* BN2Sc in R-3m, rhombohedral: SevenNet-0 (machine-learned potential) formation energy -0.4 eV/atom
* BaO6PbSn2 in Pm, monoclinic: DFT-PBEsol formation energy -1.9 eV/atom
* Li2O6SbTa in R-3, rhombohedral: AM05 formation energy -2.1 eV/atom
* Ge3PrV in P63/mmc, hexagonal: DFT-PBE formation energy -0.5 eV/atom